Calculated properties

Q: What does DFT-LDA give for ScTi15N8 (space group Imm2) (compare: mixture)?
A: The calculated E_g (LDA) is 0.00 eV.

Task: estimate the r2SCAN meta-GGA result for NaRh2O4 (space group Pnma).
Answer: crystal elongation from the Wulff construction 1.42, flatness of the equilibrium crystal habit 1.02, Wulff area fraction of the main facet family 28 %, weighted surface energy γ̄ (Wulff shape) 1.341 J/m², formation energy of a 5 nm nanoparticle -1.091 eV/atom and sphericity (Wulff construction) 0.90

Q: What does a hydrogen-like model (on r2SCAN+rVV10's band mass) give for Li substituting for In in zinc-blende indium monoarsenide (remark: a hydrogen-like estimate)?
A: The acceptor CTL w.r.t. VBM is 0.02 eV and the depth of the defect's deepest level from the nearer band edge is 0.09 eV.

Task: estimate the the study of doping limits (r2SCAN, against HSE06's band edges) result for La2Pd2O7 (lanthanum palladium oxide) (space group Fd-3m).
Answer: depth of the n-type pinning level below the bottom of the conduction band -0.617 eV and p-type doping limit above the VBM 0.25 eV

Q: What does HSE06 hybrid DFT give for Rb10O3Br4 (space group I4/mmm)?
A: The calculated smallest direct gap is 1.68 eV.

Q: What does r2SCAN meta-GGA give for LaPN2 (space group C2/c)?
A: The magnetization M is 0.00 Bohr magnetons per atom.

Task: estimate the r2SCAN+rVV10 result for BaAu2SnS4 (barium gold tin sulfide) (space group C222_1).
Answer: formation energy -0.90 eV/atom

Task: estimate the r2SCAN+rVV10 result for InSe (space group R-3m).
Answer: cell volume per atom 29.6 Å³/atom